RPBE//r2SCAN+rVV10 predicts that the reaction O-BCl(OH)* + H2O → O-B(OH)2* + HCl (co-reactant's ligand exchange; following O-H* + BCl3 → O-BCl2* + HCl and then O-BCl2* + H2O → O-BCl(OH)* + HCl; the grafted B is bonded to one O of the surface) on (101) surface of α-cristobalite SiO2 with 4.9 Q³ silanols per nm² (1.63 nm² surface cell) (remark: r2SCAN+rVV10 missed its lab check on barriers) has an activation energy Ea measured from the adsorbed state of 0.64 eV, a relative energy of the TS (separated reactants = 0) of 0.25 eV, an activation barrier for the reverse reaction, starting from the adsorbed products of 0.72 eV and an overall ΔE‡ including the desorption step (greatest rise from any state to any that follows it) of 0.64 eV.

HSE06-D3(BJ)//r2SCAN+rVV10 predicts that the reaction SnH4(g) → SnH3* + H* (dissociative adsorption; SnH3 goes to the Ge rest atom and H to the Ge adatom) at an adatom and the nearest rest atom (bare Ge and bare Ge) on clean Ge(111)-2×2 adatom surface (surface cell area 1.66 nm²) (remark: r2SCAN+rVV10 missed its lab check on barriers; a barrierless path may exist; a lower path may exist) has an Ea from the adsorbed state of 0.49 eV, a saddle-point energy relative to the separated reactants of 0.03 eV, a reverse activation barrier Ea(rev) of 1.55 eV and an effective energy barrier (largest climb from any state to any later state on the path) of 0.49 eV.

HSE06-D3(BJ)//r2SCAN+rVV10 gives the ligand transfer F* + SiCl2(CH3)2 → Cl* + SiFCl(CH3)2, which hands Cl to a top Al atom (originally bonded to 5 F) on α-AlF3(11-20) surface (surface unit cell of 1.39 nm²) (remark: r2SCAN+rVV10 missed its lab check on barriers) an Ea from the adsorbed state of 0.54 eV, a transition-state energy vs. reactants at infinite separation of -0.55 eV and a reverse activation barrier relative to the adsorbed products of 0.51 eV.

HSE06-D3(BJ)//r2SCAN+rVV10 predicts that the reaction O-H* + SnI4 → O-SnI3* + HI (first ligand exchange) on hydroxylated monoclinic HfO2(-111), with 2.3 terminal OH and 2.3 bridging OH per nm² (1.31 nm² cell) (remark: r2SCAN+rVV10 missed its lab check on barriers) has an Ea, measured from an intermediate of 1.08 eV, a relative energy of the TS (separated reactants = 0) of -1.31 eV, a reverse barrier from an intermediate of 0.96 eV and an overall ΔE‡ including the desorption step (greatest rise from any state to any that follows it) of 1.83 eV.

rev-vdW-DF2//r2SCAN+rVV10 gives the reaction ZnEt2 → ZnEt* + Et* (dissociative adsorption) on clean InAs(110) (surface cell area 1.57 nm²) (remark: r2SCAN+rVV10 missed its lab check on barriers) an Ea from the adsorbed state of 0.37 eV, a saddle-point energy relative to the separated reactants of -0.32 eV, a reverse activation barrier Ea(rev) of 0.64 eV and an effective energy barrier (largest climb from any state to any later state on the path) of 0.37 eV.

RPBE//r2SCAN+rVV10 predicts that the reaction O-H* + AlMe2(OiPr) → O-AlMe(OiPr)* + CH4 (first ligand exchange) on Si(100)-2×1 slab with one OH on every dimer atom on one side of the row and one H on every dimer atom on the other (1.18 nm² surface cell) (remark: r2SCAN+rVV10 missed its lab check on barriers) has an activation energy Ea measured from the adsorbed state of 0.57 eV, a relative energy of the TS (separated reactants = 0) of 0.33 eV and an activation barrier for the reverse reaction, starting from the adsorbed products of 1.56 eV.

HSE06-D3(BJ)//r2SCAN+rVV10 gives the reaction N2H4(g) + H* → N2H3* + H2(g) (exchange with a surface group; the molecule's H atom bonds to the surface group's H atom, and the rest of the molecule stays on the surface) at a surface In atom on H-covered InN(0001) (H on three top atoms in four, 1.30 nm² cell) (remark: not checked against measurements; other bonds change too) an Ea from the adsorbed state of 0.94 eV, a saddle-point energy relative to the separated reactants of -1.01 eV, a reverse barrier (from the adsorbed state) of 0.74 eV and an Ea,overall incl. desorption (largest energy increase from any state to a later one) of 1.04 eV.

rev-vdW-DF2 on r2SCAN+rVV10 geometries predicts that the reaction In-O + H2 → In-H + H-O of one molecule with one In-O bond in amorphous-phase In2O3 (a single bond of length 2.13 Å selected for low TS energy, target In bound to 5 O, departing O bound to 4 In at 102°, 112° and 141° from the bond) (remark: barely checked against measurements; a learned potential made the glass; other bonds change too; probably about 0.2 eV too low, to judge by coupled cluster on molecules; the search is unsure in glasses with a metal; reducing the cations instead may be far more favourable; next to no barrier is left with zero-point energy) has a reaction barrier measured from the molecule's most stable state beside the bond of 0.03 eV.

r2SCAN+rVV10 gives the etch step H(g) → H (on the site's neighbour Ge), with the surface's Ge-Ge parted (the first reaction of H• near the Ge-Ge back bond of (*Ge)(*Si)GeH2; once the site has reacted with 1 H2) on hydrogen-passivated Si0.5Ge0.5(100)-2×1 surface with a single H bonded to every dimer atom (near the site: one Ge that starts bonded to Si at 2.39, Ge at 2.43, Ge at 2.44 and Ge at 2.45 Å, 1.22 nm² cell) (remark: this method missed its lab check on barriers; another bond may react more easily; no saddle was found; one random arrangement of the alloy; semilocal DFT tends to lower or remove radicals' barriers) an E_act (measured from the beginning of the reaction pathway) of 0.00 eV.

rev-vdW-DF2//r2SCAN+rVV10 gives the reaction CH3* + H* → CH4(g) (recombinative desorption) at two bonded surface atoms (Ga-CH3 and As-H) on (110)-oriented GaAs with an otherwise clean surface and +3.0% in-plane biaxial strain (surface cell area 1.44 nm²) (remark: r2SCAN+rVV10 missed its lab check on barriers; a higher saddle may lie on the way) a reaction barrier of 1.50 eV and an Ea,rev (from adsorbed products) of 1.87 eV.

rev-vdW-DF2//r2SCAN+rVV10 predicts that the etch step (*C)3Si• + BCl3(g) → (*C)3SiCl + BCl2(g) (the dangling bond taking Cl from BCl3) on 4H-SiC(0001) slab whose top-layer Si atoms are each capped with a single H (0.98 nm² supercell) (remark: r2SCAN+rVV10 missed its lab check on barriers; on the hexagonally stacked one of this polytype's two terraces; semilocal DFT tends to lower or remove radicals' barriers) has an Ea (from the adsorbed state) of 0.55 eV, a relative TS energy (separated reactants = 0) of 0.24 eV, an Ea,rev (from adsorbed products) of 0.19 eV and an effective activation energy Ea,eff (largest rise from any state to any subsequent state, desorption included) of 0.61 eV.

rev-vdW-DF2//r2SCAN+rVV10 predicts that the etch step CH3F(g) → CH3 (on 1 Sb) + F (on 1 Ga) (CH3F breaking its C-F bond) on clean GaSb(110) surface (1.58 nm² supercell) (remark: not checked against measurements) has an Ea (from the adsorbed state) of 0.56 eV, a relative TS energy (separated reactants = 0) of 0.26 eV, a backward barrier of 1.51 eV and an overall reaction barrier, taken as the greatest climb from any state to one after it of 0.56 eV.